Formula, System, Functional, Remark, Total ionisation cross section σ_ion for 8 eV electrons [Å²], Total ionisation cross section σ_ion for 10 eV electrons [Å²], Total ionisation cross section σ_ion for 12 eV electrons [Å²], Total ionisation cross section σ_ion for 15 eV electrons [Å²], Total ionisation cross section σ_ion for 20 eV electrons [Å²], Total ionisation cross section σ_ion for 30 eV electrons [Å²]
gaseous Ru(MeCp)(NH2), name: amido(methylcyclopentadienyl)ruthenium, binary-encounter-Bethe (BEB) theory on G0W0 levels//ωB97X-D3(BJ), not checked against measurements, 0.407, 1.79, 3.56, 6.64, 12.1, 19.5
gaseous Al(MeCp)Me, name: methyl(methylcyclopentadienyl)aluminium, binary-encounter-Bethe (BEB) theory on G0W0 levels//ωB97X-D3(BJ), not checked against measurements, 0.483, 1.32, 2.59, 5.04, 9.93, 16.6
gaseous Co(CO)(NO)(NMe3), name: carbonyl(nitrosyl)(trimethylamine)cobalt, binary-encounter-Bethe (BEB) theory on Hartree-Fock orbitals with an ωB97M-V threshold, not checked against measurements; its ionization threshold is unsure; spin-contaminated, 0.0729, 0.343, 0.750, 1.59, 4.32, 9.79
gaseous ScH(NEtMe)2, name: bis(ethylmethylamido)hydridoscandium, binary-encounter-Bethe (BEB) theory on Hartree-Fock orbitals with an ωB97M-V threshold, not checked against measurements, 0.0298, 0.559, 1.60, 3.89, 9.18, 17.0